Within HSE06, Cl₄K₂Pb (C2/m) ((001) plane strained biaxially by +0.8%) is found to have a lattice constant a of 14.62 Å, a lattice constant b of 4.220 Å, a lattice constant c of 8.808 Å, a density of 3.099 g/cm³, a mean distance to the nearest neighbour of 2.986 Å and a shortest distance from Cl to its first shell of neighbours of 2.838 Å.